{"formula": "Mn3Te2Se2", "sg": "C2/m", "xc": "r2SCAN meta-GGA", "largest spin moment within a sphere [μB]": 4.01}
{"formula": "Rb2RuO2F4", "sg": "C2/m", "xc": "r2SCAN meta-GGA", "field gradient Vzz (Rb) [×10²¹ V/m²]": -1.32, "field gradient's asymmetry (Rb)": 0.37, "quadrupole coupling size (Rb) [MHz]": 4.27, "highest NQR line (Rb) [MHz]": 2.18, "field gradient Vzz (Ru) [×10²¹ V/m²]": -13.4, "field gradient's asymmetry (Ru)": 0.07}